Calculated properties

Crystal	Space group	Case	Theory	Result
AlFeMgO4	#74	-	DFT-LDA	largest atomic spin magnetic moment 3.812 μ_B
CoRuVSi3	#160	neutral Ru-on-Co antisite defect, 24-atom supercell	DFT (PBEsol)	electronic density of states near the Fermi level (within about 0.4 eV) 0.632 states/eV per atom
TaSn2S2Se4	P3m1	neutral Se vacancy (site 3 of 4), 36-atom cell, from the pure elements	rVV10	energy of formation 0.97 eV
W2N	P63/mmc	neutral W vacancy, 24-atom cell	r2SCAN+SOC	electronic density of states near the Fermi level (within about 0.4 eV) 0.479 states/eV per atom
SrMg2PtGe	I4mm	(100) surface, 8.8 Å film	optB88-vdW	workfunction 3.58 eV
ordered In0.875Al0.125P	#42	-	r2SCAN meta-GGA	calculated width of the largest electronic gap close to EF 1.327 eV; calculated ε(lowest unoccupied) − ε(highest occupied) 1.327 eV
In2Cd2O5	#160	-	HSEsol+SOC	calculated Eg 1.48 eV
ordered Sn0.5Si1.5GeC	#156	Al-for-Si substitution (next to 3 C and 1 Ge), 1 out of 12	AM05	electronic density of states near the Fermi level (within about 0.4 eV) 0.082 states/eV per atom